DFT results

- FeB (Cmcm), (001) surface, 5.9 Å film: DFT (LDA) (remark: doubtful: it includes the strain energy of another functional's geometry) specific surface energy 3.73 J/m²
- Ga1 Nb1 S2 Se2 (Pm): SevenNet-l3i5+D3(BJ) (machine-learned potential) V/N 20.4 Å3/atom
- Ga5 In1 N6 (P1), neutral vacant gallium site (Va_Ga) (site 2 of 5), 24-atom cell: B3LYP (remark: doubtful: the run may have ended in a false, metastable or unconverged electronic or spin state) calculated largest energy gap near the Fermi level 0.269 eV, calculated ε(lowest unoccupied) − ε(highest occupied) 0.000 eV
- GeSi5C6 (P3m1), neutral Cu interstitial, 48-atom cell: DFT-PBEsol calculated largest energy gap near the Fermi level 1.775 eV, calculated ε(lowest unoccupied) − ε(highest occupied) 0.000 eV
- Cs2PbSnBrCl5 (P4/mmm): PET-OMAD-S (machine-learned potential) single-crystal elastic constant C44 4.72 GPa, highest Gamma-point phonon wavenumber of the calculated cell 251.1 1/cm
- Cl1 I1 K2(11-20) surface (R-3m), 9.1 Å film: WC specific surface energy 0.24 J/m²
- Ge3 Sn1 (P-3m1): DFT-PBEsol V/N 25.7 Å3/atom
- Mn1 Ni1 P1(010) surface (Pnma), 3.4 Å film: DFT-PBE nearest-neighbor distance averaged over all atoms 2.290 Å, z_max − z_min of the slab's atomic positions 1.989 Å, minimum distance between any two atoms 2.258 Å
- hexagonal close-packed Li(0001) surface, 7.6 Å film: DFT-PBE specific surface energy 0.52 J/m²
- Al2NP (R3m), Ge substituting for P, 25% Ge: DFT-PBE (remark: doubtful) total magnetization of the cell 0.162 μ_B, maximum local spin moment 0.036 μ_B
- Br5 Cl4 Cs3 Mg3 (P-1): PBEsol+D3(BJ) average electron effective mass 0.40 m0
- C8 Ta1 Ti6 W1 (P2/m): GFN1-xTB (tight binding) polycrystalline transverse sound velocity 4.394 km/s, θD^el 687.9 K
- Ni(111) surface (Fm-3m), 8.0 Å film: MACE-MPA-0 (machine-learned potential) specific surface energy 2.63 J/m² [expt.: Ni (Fm-3m): mean surface energy = 2.3 J/m²]
- Ge1 O4 Si1(001) surface (P21), 21.1 Å film: revPBE+D3(BJ) electron affinity (EA) 4.93 eV
- Ba1 Si1, (100) film, about 8 Å thick, with Y for the outermost Ba: DFT-PBEsol WF 3.85 eV
- Ge1 Si1 Ta1(0001) surface (P3212), 13.3 Å film: DFT-PBE (remark: doubtful: it includes the strain energy of another functional's geometry) specific surface energy 1.99 J/m²
- RuCo5 (P2/m), (001) surface, 6.2 Å film: DFT-r2SCAN D(E) averaged from about 0.2 eV below to about 0.2 eV above EF 1.034 states/eV per atom, spin polarization P close to the Fermi level -50.97 %, maximum local spin moment 2.032 μ_B
- MoReS2Te2 (Imm2), Sb substituting for S (next to 2 Mo and 1 Re), 6.25% Sb: DFT (LDA) D(E) averaged from about 0.4 eV below to about 0.4 eV above EF 0.426 states/eV per atom
- w-BN(11-20) surface, 5.1 Å film: DFT-PBE ionization potential 6.56 eV
- Ba1 O6 Sr1 Ti2 (I4mm): DFT-PBEsol highest Gamma-point phonon wavenumber of the calculated cell 787.4 1/cm
- Cd3 Se2 Te2 Zn1 (Cmm2): DFT-PBEsol θD^el 184.4 K
- Pb1 S1 Sn1 Te1(11-20) surface (R3m), 6.6 Å film: HSE06@PBE ionization potential 4.69 eV
- Al1 Th2, (101) film, about 9 Å thick, with In for the outermost Al: DFT-PBEsol D(E) averaged from about 0.2 eV below to about 0.2 eV above EF 1.189 states/eV per atom
- Mo1 S4 W1 (P-6m2), neutral vacant sulfur site (Va_S) (next to 3 Mo), 24-atom cell, from the pure elements: SevenNet-l3i5 (machine-learned potential) (remark: doubtful: it includes the strain energy of another functional's geometry) formation energy 2.57 eV